Calculated properties

Calculations on gold at an interstitial site in monoclinic HfO$_2$ (charge 0, spin 1/2, about C1 symmetry, nucleus: O with 4 Hf at 2.06 to 2.46 Å and 1 Au at 2.35 Å, 2.35 Å from the atom with the most spin) with DD-PBE0 on HSE06 geometries (remark: this charge is never the stable one) yield a ¹⁷O isotropic hyperfine coupling constant of -62.1 MHz, an anisotropic ¹⁷O hyperfine coupling constant b (A∥ = a + 2b) of -12.3 MHz, a C$_Q$(¹⁷O) of -1.35 MHz and a Voronoi spin population of the atom of 0.084 electrons.
With PBEsol on HSE06 geometries, we obtain for iridium at an interstitial site in quartz (SiO$_2$) (P3$_2$21, No. 154) (charge +1, spin 1, about C2 symmetry, nucleus: O with 2 Si at 1.61 Å, 3.45 Å from the atom with the most spin, mean of 2 alike) a ¹⁷O isotropic hyperfine coupling constant of -1.25 MHz, an anisotropic ¹⁷O hyperfine coupling constant b (A∥ = a + 2b) of -0.56 MHz, a C$_Q$(¹⁷O) of -5.13 MHz and a Voronoi spin population of the atom of 0.009 electrons.
Calculations on O on N's site next to a vacancy of N in Si2N2O (Cmc21) (charge +1, spin 1/2, about C1 symmetry, nucleus: O with 2 Si at 1.62 to 1.65 Å, 3.94 Å from the atom with the most spin) with hybrid DFT (HSE06) (remark: this charge is never the stable one) yield a ¹⁷O isotropic hyperfine coupling constant of -30.0 MHz, an anisotropic ¹⁷O hyperfine coupling constant b (A∥ = a + 2b) of -2.85 MHz, a C$_Q$(¹⁷O) of -5.57 MHz, an electric field gradient asymmetry parameter of 0.11, a Voronoi spin population of the atom of 0.019 electrons and a s-orbital spin population in the atom's PAW sphere of 0.003 electrons.
Calculations on an oxygen divacancy in cubic Y$_2$O$_3$ (Ia$\bar{3}$, No. 206) (charge -1, spin 1/2, about C2 symmetry, nucleus: O with 4 Y at 2.22 to 2.30 Å, 4.54 Å from the atom with the most spin, mean of 2 alike) with r2SCAN on HSE06 geometries (remark: in a test radical the isotropic part was over 25% off the all-electron value) yield a ¹⁷O isotropic hyperfine coupling constant of -7.18 MHz and an anisotropic ¹⁷O hyperfine coupling constant b (A∥ = a + 2b) of -1.84 MHz.
With DD-PBE0 on HSE06 geometries, we obtain for an iron-for-titanium substitution in anatase TiO$_2$ (charge +1, spin 3/2, about D2d symmetry, nucleus: O with 1 Fe at 1.86 Å and 2 Ti at 2.01 to 2.02 Å, 1.86 Å from the atom with the most spin, mean of 4 alike) (remark: a lower, rearranged state exists) a ¹⁷O isotropic hyperfine coupling constant of -4.35 MHz, an anisotropic ¹⁷O hyperfine coupling constant b (A∥ = a + 2b) of 4.59 MHz, a C$_Q$(¹⁷O) of -6.00 MHz and a Voronoi spin population of the atom of 0.049 electrons.
With DD-PBE0 on HSE06 geometries, we obtain for a silver-for-gallium substitution in InGaZnO$_4$ (P2/m, No. 10) (Ga and Zn ordered in rows, charge +1, spin 1/2, about Cs symmetry, nucleus: O with 1 Ga at 1.86 Å, 1 Ag at 2.00 Å and 1 Zn at 2.02 Å, 3.48 Å from the atom with the most spin, mean of 2 alike) a ¹⁷O isotropic hyperfine coupling constant of -2.82 MHz, an anisotropic ¹⁷O hyperfine coupling constant b (A∥ = a + 2b) of -10.5 MHz and a Voronoi spin population of the atom of 0.055 electrons.
With r2SCAN on HSE06 geometries, we obtain for a pair made of hydrogen at an interstitial site and a carbon-for-aluminum substitution in α-Al$_2$O$_3$ (charge +1, spin 1/2, about C1 symmetry, nucleus: O with 4 Al at 1.84 to 1.97 Å, 2.55 Å from the atom with the most spin) (remark: this charge is never the stable one; in a test radical the isotropic part was over 25% off the all-electron value) a ¹⁷O isotropic hyperfine coupling constant of -9.88 MHz and an anisotropic ¹⁷O hyperfine coupling constant b (A∥ = a + 2b) of -3.41 MHz.
With r2SCAN on HSE06 geometries, we obtain for a pair made of a native oxygen interstitial and an aluminum-for-gallium substitution in beta-Ga$_2$O$_3$ (C2/m, No. 12) (charge +1, spin 1/2, on the Ga site with 6 O at a mean 2.00 Å, about C1 symmetry, nucleus: O with 1 O at 1.31 Å and 2 Ga at 2.06 Å, part of the defect, 1.31 Å from the atom with the most spin) (remark: in a test radical the isotropic part was over 25% off the all-electron value) a ¹⁷O isotropic hyperfine coupling constant of -59.3 MHz and an anisotropic ¹⁷O hyperfine coupling constant b (A∥ = a + 2b) of -72.2 MHz.
With r2SCAN on HSE06 geometries, we obtain for a vacancy of O next to a vacancy of Zr in monoclinic ZrO2 (P21/c) (charge -3, spin 1/2, on the O site with 3 Zr at a mean 2.09 Å, about C1 symmetry, nucleus: O with 2 Zr at 1.94 to 1.95 Å, 3.66 Å from the atom with the most spin) (remark: in a test radical the isotropic part was over 25% off the all-electron value) a ¹⁷O isotropic hyperfine coupling constant of -5.99 MHz and an anisotropic ¹⁷O hyperfine coupling constant b (A∥ = a + 2b) of -1.20 MHz.
With hybrid DFT (HSE06), we obtain for a vacancy of O in hexagonal La2O3 (P-3m1) (charge +1, spin 1/2, on the O site with 6 La at a mean 2.73 Å, about D3d symmetry, nucleus: O with 4 La at 2.30 to 2.45 Å, 2.3 Å from the atom with the most spin, mean of 6 alike) a ¹⁷O isotropic hyperfine coupling constant of -4.22 MHz, an anisotropic ¹⁷O hyperfine coupling constant b (A∥ = a + 2b) of -0.64 MHz, a C$_Q$(¹⁷O) of -0.50 MHz, an electric field gradient asymmetry parameter of 0.04, a Voronoi spin population of the atom of 0.005 electrons and a l = 1 component of the spin population in the atom's PAW sphere of 0.003 electrons.
Calculations on a vacancy of Si in HfSiO4 (I41/amd) (charge -1, spin 1/2, about C1 symmetry, nucleus: O with 2 Hf at 1.95 to 1.96 Å, 2.49 Å from the atom with the most spin) with DD-PBE0 on HSE06 geometries yield a ¹⁷O isotropic hyperfine coupling constant of -18.9 MHz, an anisotropic ¹⁷O hyperfine coupling constant b (A∥ = a + 2b) of -5.65 MHz and a Voronoi spin population of the atom of 0.031 electrons.
With r2SCAN on HSE06 geometries, we obtain for Ti on In's site next to a vacancy of In in bixbyite In2O3 (Ia-3) (charge -1, spin 1/2, on the In site with 6 O at a mean 2.18 Å and the In site with 6 O at a mean 2.19 Å, about C1 symmetry, nucleus: O with 3 In at 2.11 to 2.12 Å, 3.04 Å from the atom with the most spin) (remark: this charge is never the stable one; in a test radical the isotropic part was over 25% off the all-electron value) a ¹⁷O isotropic hyperfine coupling constant of -16.6 MHz and an anisotropic ¹⁷O hyperfine coupling constant b (A∥ = a + 2b) of -13.2 MHz.
Calculations on a cobalt-for-zinc substitution in zincite (ZnO) (charge 0, spin 3/2, about C3v symmetry, nucleus: O with 4 Zn at 1.97 to 1.98 Å, 3.22 Å from the atom with the most spin) with hybrid DFT (HSE06) yield a ¹⁷O isotropic hyperfine coupling constant of -0.08 MHz, an anisotropic ¹⁷O hyperfine coupling constant b (A∥ = a + 2b) of -0.36 MHz, a C$_Q$(¹⁷O) of 0.06 MHz, a Voronoi spin population of the atom of 0.002 electrons and a l = 1 component of the spin population in the atom's PAW sphere of 0.001 electrons.
With PBEsol on HSE06 geometries, we obtain for F on C's site next to interstitial O in 4H-SiC (P63mc) (4H polytype, charge 0, spin 1/2, on the quasi-cubic site of C, about Cs symmetry, nucleus: O with 2 Si at 1.64 to 1.65 Å, part of the defect, 2.79 Å from the atom with the most spin) (remark: probably depends on the cell's size) a ¹⁷O isotropic hyperfine coupling constant of -47.4 MHz, an anisotropic ¹⁷O hyperfine coupling constant b (A∥ = a + 2b) of -1.52 MHz, a C$_Q$(¹⁷O) of -5.62 MHz and a Voronoi spin population of the atom of 0.021 electrons.